Calculated properties

| crystal | case | method | remark | Mo character of the CBM [%] | minority-minus-majority spin splitting of the conduction band minimum (CBM) [eV] |
|---|---|---|---|---|---|
| β-Ga$_{2}$O$_{3}$ (space group C2/m) doped with 3.2×10²¹ cm⁻³ Mo (8.33% substitution on the Ga sublattice) | periodic array of neutral dopants, site beside 6 O, at the undoped r2SCAN lattice, no spin-orbit coupling | r²SCAN | not checked against measurements | 3.0 | 0.036 |